crystal	space group	theory	remark	energy of formation [eV/atom]	expt.
LaIn4AgS8	R3m	LAK	doubtful: it includes the strain energy of another functional's geometry	-1.07	-
BeMgSe3Zn	P3m1, #156	SCAN	-	-0.99	-
ordered Ba1.5Ca2.5Cd	P1, #1	r2SCAN+D3(BJ)	-	-0.11	-
MgPd5	Cmmm, #65	AM05	-	-0.32	-
CuLiS	F-43m, #216	PBEsol	-	-0.76	-
Ag2CaNi2Si4Sr	C222, #21	AM05	-	-0.40	-
MoAgNi2	I-4m2	HSE06	-	0.54	-
CaMgO6ScW	Cm, #8	LDA	doubtful: it includes the strain energy of another functional's geometry	-3.11	-
CaGa2GePd	I4mm, #107	optB88-vdW	-	-0.58	-
NbRb2S6Ta	Imm2, #44	TM	-	-1.10	-
SrCaZnBi2	Cmc21	r2SCAN+D3(BJ)-ATM	-	-0.85	-
HgWO4 (mercury tungstate)	I4_1/a, #88	LDA	doubtful: it includes the strain energy of another functional's geometry	-1.76	HgWO4 (C2/c): formation enthalpy -937 kJ/mol (298 K)
C3Si2	Imm2, #44	PET-OMAD-S (machine-learned potential)	-	0.38	-
Ga2LaMg	P4/mmm, #123	rev-vdW-DF2	-	-0.41	-
RbSnAs	R3m	PBEsol	-	-0.37	-
Ba2Ge	Fm-3m, #225	PBEsol	-	-0.48	-
CuIn	Pmma, #51	HSE06	-	0.02	-
IrMnNiV	Pmmm, #47	r2SCAN-L	doubtful: it includes the strain energy of another functional's geometry	-0.36	-
AlIn3	P63/mmc	PBEsol	-	0.11	-
Cd2SeTe	I-42d	LDA	-	-0.43	-
MoSi8VW2	Cmmm, #65	r2SCAN+SOC	-	-0.36	-
CdRu2Sc3	P4/mmm, #123	rev-vdW-DF2	doubtful: it includes the strain energy of another functional's geometry	-0.55	-
LiMgPdSn	F-43m, #216	revTPSS	-	-0.61	-
Bi3Ga3InP	Pmm2, #25	PBEsol	-	0.04	-